According to r2SCAN meta-GGA, monoclinic Ba2ZnHgO4 (P21/m, no. 11) (SL with (m, n) = (2, 2)) has an average bond length from Zn to its 2 closest atoms of 1.755 Å.